Calculated properties

| compound | symmetry | functional | result |
|---|---|---|---|
| ilmenite-type LiAsO3 | R-3 | r2SCAN | per-atom electron population of the occupied As(4s) states 0.7; band center ε_4s − E_VBM of occupied As states -9.04 eV; per-atom electron population of the occupied As(4p) states 1.2; band center ε_4p − E_VBM of occupied As states -4.96 eV; per-atom electron population of the occupied O(2p) states 5.0; band center ε_2p − E_VBM of occupied O states -2.20 eV |
| hexagonal BaIr2In9 | P6/mmm, hexagonal | r2SCAN | per-atom electron population of the occupied Ba(5p) states 6.0; centre of gravity of the occupied Ba 5p states with respect to the Fermi energy -14.86 eV; per-atom electron population of the occupied Ir(5d) states 8.1; centre of gravity of the occupied Ir 5d states with respect to the Fermi energy -3.12 eV; per-atom electron population of the occupied In(5s) states 1.1; centre of gravity of the occupied In 5s states with respect to the Fermi energy -5.90 eV |
| tetragonal Sr6MgAl | I4/mmm, tetragonal | r2SCAN | per-atom electron population of the occupied Al(3p) states 3.5; centre of gravity of the occupied Al 3p states with respect to the Fermi energy -0.97 eV |
| monoclinic Ag2Co3F8 | C2/m, monoclinic | r²SCAN+U | per-atom electron population of the occupied Ag(4d) states 9.9; band center ε_4d − E_VBM of occupied Ag states -1.15 eV; per-atom electron population of the occupied Co(3d) states 7.1; band center ε_3d − E_VBM of occupied Co states -2.47 eV; per-atom electron population of the occupied F(2p) states 5.7; band center ε_2p − E_VBM of occupied F states -4.29 eV |
| tetragonal Ba2Al2Sn5 | P4/mmm, tetragonal | r2SCAN | per-atom electron population of the occupied Ba(5p) states 6.0; centre of gravity of the occupied Ba 5p states with respect to the Fermi energy -13.65 eV; per-atom electron population of the occupied Al(3p) states 2.3; centre of gravity of the occupied Al 3p states with respect to the Fermi energy -3.41 eV; per-atom electron population of the occupied Sn(5s) states 1.6; centre of gravity of the occupied Sn 5s states with respect to the Fermi energy -6.83 eV |
| orthorhombic BaAgAu10 | Pmmm, orthorhombic | r2SCAN | per-atom electron population of the occupied Ba(5p) states 6.0; centre of gravity of the occupied Ba 5p states with respect to the Fermi energy -13.77 eV; per-atom electron population of the occupied Ag(4d) states 9.9; centre of gravity of the occupied Ag 4d states with respect to the Fermi energy -4.00 eV; per-atom electron population of the occupied Au(5d) states 9.8; centre of gravity of the occupied Au 5d states with respect to the Fermi energy -4.40 eV |
| hexagonal Ag6AuIn | P-6m2, hexagonal | r2SCAN | per-atom electron population of the occupied In(5p) states 2.7; centre of gravity of the occupied In 5p states with respect to the Fermi energy -3.21 eV |
| hexagonal LaZn3P3 | P6_3/m, hexagonal | r2SCAN | per-atom electron population of the occupied La(5d) states 2.0; per-atom electron population of the occupied La(4f) states 0.3; band center ε_4f − E_VBM of occupied La states -1.90 eV; per-atom electron population of the occupied Zn(3d) states 10; band center ε_3d − E_VBM of occupied Zn states -7.35 eV; per-atom electron population of the occupied P(3p) states 4.4 |
| orthorhombic Ba2SnBiSb | Pmmn, orthorhombic | r²SCAN+rVV10 | per-atom electron population of the occupied Ba(5p) states 6.0; centre of gravity of the occupied Ba 5p states with respect to the Fermi energy -13.88 eV; per-atom electron population of the occupied Sn(5s) states 1.6; centre of gravity of the occupied Sn 5s states with respect to the Fermi energy -7.07 eV; per-atom electron population of the occupied Sn(5p) states 3.3; centre of gravity of the occupied Sn 5p states with respect to the Fermi energy -1.94 eV |
| YMgPd2As2 | P63/mmc | r2SCAN | per-atom electron population of the occupied As(4p) states 4.0; centre of gravity of the occupied As 4p states with respect to the Fermi energy -3.86 eV |
| monoclinic Ca2ZnBiAs | P2_1/m, monoclinic | r²SCAN+rVV10 | per-atom electron population of the occupied Zn(3d) states 10; band center ε_3d − E_VBM of occupied Zn states -7.73 eV; per-atom electron population of the occupied Bi(6s) states 1.9; band center ε_6s − E_VBM of occupied Bi states -11.11 eV; per-atom electron population of the occupied Bi(6p) states 4.7; band center ε_6p − E_VBM of occupied Bi states -2.32 eV |
| tetragonal La2Ir3CuAs4 | P-4m2, tetragonal | r2SCAN | per-atom electron population of the occupied Cu(3d) states 9.7; centre of gravity of the occupied Cu 3d states with respect to the Fermi energy -3.24 eV; per-atom electron population of the occupied As(4s) states 1.5; centre of gravity of the occupied As 4s states with respect to the Fermi energy -12.01 eV; per-atom electron population of the occupied As(4p) states 3.5; centre of gravity of the occupied As 4p states with respect to the Fermi energy -4.46 eV |
| cubic Sc11Fe4 | Fm-3m, cubic | r2SCAN | per-atom electron population of the occupied Sc(3d) states 1.9; centre of gravity of the occupied Sc 3d states with respect to the Fermi energy -1.16 eV; per-atom electron population of the occupied Fe(3d) states 6.8; centre of gravity of the occupied Fe 3d states with respect to the Fermi energy -1.95 eV |
| orthorhombic Mg2Pd3Au3 | Pmmm, orthorhombic | r2SCAN | per-atom electron population of the occupied Pd(4d) states 9.5; centre of gravity of the occupied Pd 4d states with respect to the Fermi energy -2.41 eV; per-atom electron population of the occupied Au(5d) states 9.8; centre of gravity of the occupied Au 5d states with respect to the Fermi energy -4.50 eV |
| W4Cr2Al3C3 | C2/c | r2SCAN | per-atom electron population of the occupied C(2p) states 3.2; centre of gravity of the occupied C 2p states with respect to the Fermi energy -5.82 eV |
| C45H27EuO6 | P1 | r²SCAN+rVV10 | per-atom electron population of the occupied Eu(5d) states 1.0; centre of gravity of the occupied Eu 5d states with respect to the Fermi energy -5.08 eV; per-atom electron population of the occupied Eu(4f) states 6.4; centre of gravity of the occupied Eu 4f states with respect to the Fermi energy -1.02 eV; per-atom electron population of the occupied H(1s) states 0.7; centre of gravity of the occupied H 1s states with respect to the Fermi energy -6.30 eV |